Ca2H2Se in P-3m1, #164 was studied in BEEF-vdW, where its lowest optical phonon at the zone centre (negative if imaginary) equals 135.8 cm⁻¹.